DFT results

r2SCAN+rVV10 predicts that the 180° ferroelectric domain wall parallel to (100) in the polar orthorhombic (Pca2_1) phase of HfO2 (with the tetragonal pattern reversed and the polar layers in register, strained across the polar axis by +1.5% along a and 0% along b) (remark: not checked against measurements) has an EDW of 296.1 mJ/m², a barrier for the whole domain wall to move one step, with oxygen crossing the cation plane of 28.3 mJ/m², a field that removes the barrier for the whole wall to move at 0 K (with oxygen crossing the cation plane) of 2.6 MV/cm, a wall polarization change ΔP, with oxygen crossing the cation layer of 138.3 μC/cm² and an expansion normal to the domain wall of -6 pm.